Simulation summary

orthorhombic CrSb2(001) (Pnnm), thickness t = 7.9 Å / GGA-PBEsol / mean NN distance: 2.638 Å / slab thickness between the outermost nuclei: 6.307 Å / closest atom–atom distance: 2.630 Å
rhombohedral As2PtZn(11-20) (R3m), thickness t = 6.1 Å / GGA-PBE / density of states N(E) averaged over approximately EF ± 0.2 eV: 0.471 states/eV per atom
LiPt (P-6m2), (11-20) surface, 4.1 Å film / DFT-LDA / surface formation energy: 2.13 J m⁻²
GeSiO4 (Cmmm), (010) surface, 9.2 Å film / GGA-PBE / surface formation energy: 1.02 J m⁻²
rhombohedral Hf3N4Ti (R-3m), C at the N position (next to 6 Hf), 1 out of 16 / GGA-PBE / density of states N(E) averaged over approximately EF ± 0.4 eV: 0.325 states/eV per atom
orthorhombic CdGaInSe4 (P222) / GGA-PBEsol / average electron effective mass: 0.12 m_0
rhombohedral C2NbTi (R-3m), N at the C position, 1 out of 14 / WC / density of states N(E) averaged over approximately EF ± 0.4 eV: 0.329 states/eV per atom
CdZn3S2Se2 (P3m1), (11-20) surface, 10.0 Å film / GGA-PBE / surface formation energy: 0.22 J m⁻²
tetragonal GeS2(110) (I-42d), thickness t = 9.8 Å / PET-OMAD-S (machine-learned potential) / surface formation energy: 0.57 J m⁻²
trigonal MoSSe (P-3m1), 2D sheet, 3-layer slab / DFT-LDA (remark: doubtful) / E_vac − E_CBM: 4.04 eV
tetragonal Cu2GaMnTe4 (I-4), Cd at the Ga position, 1 out of 4 / GGA-PBE / density of states N(E) averaged over approximately EF ± 0.4 eV: 0.344 states/eV per atom / spin polarisation of the electronic states near the Fermi level: 66.53 % / total magnetic moment per cell: 15.03 μB / maximum local spin moment: 3.746 μB
Pd3S5Se, 2D sheet / HSE / calculated Eg: 1.75 eV